W at the Σ19 (331)[1-10] symmetric tilt CSL boundary in fcc Cu, on Cu sites, solute coverage 0.9 atoms/nm² / r²SCAN / nearest-neighbor W-Cu distance (shortest): 2.56 Å / Bader charge of the W solute: 0.58 e / expansion normal to the boundary relative to the clean boundary: 0.02 Å